Simulation summary

HSE run on monoclinic BeCuSeTe (Cc) (remark: doubtful: it includes the strain energy of another functional's geometry) finished: formation energy per atom = -0.3 eV/atom
PET-OMat-S (machine-learned potential) run on monoclinic BaCaFeN₂ (C2/m) (remark: not the ground state) finished: K_0 = 51 GPa
r²SCAN run on zinc-blende BeS (F-43m), Rh substituting for Be, 1 in 27 finished: length of lattice vector a = 4.894 angstrom, average nearest-neighbor distance at the 4-coordinate dopant site = 2.311 angstrom, per-atom volume change ΔV/V_0 = 1.580 %
GGA-PBEsol run on monoclinic FrRbK₂Br₄ (P2/m) finished: average electron effective mass = 0.35 mₑ